First-principles data

Mg2C3 (space group C2/m, monoclinic), substitutional P impurity at the C site (P_C) (5-fold site), 1 out of 24
functional: r2SCAN meta-GGA
length of lattice vector a: 4.806 Å
lattice constant b: 4.737 Å
unit cell dimension c: 5.105 Å
average distance from the impurity site to its closest neighbour: 1.821 Å
per-atom volume change ΔV/V_0: 3.587 %